DFT results

RPBE run on cadmium telluride (CdTe), (110) surface plane, 20.6 Å thick (remark: doubtful: it includes the strain energy of another functional's geometry) finished: E_surf = 0.11 J m-2
PBE+D3 run on ordered In0.5Ga0.5P0.5As0.5 in #8, (010) surface plane, 10.3 Å thick (remark: doubtful: it includes the strain energy of another functional's geometry) finished: E_surf = 0.61 J m-2
GGA-PBEsol run on KH in Fm-3m, (110) surface, 4.0 Å film finished: E_surf = 0.29 J m-2
GGA-PBE run on rutile VO2 in P42/mnm, (001) surface, 7.1 Å film finished: E_surf = 1.23 J m-2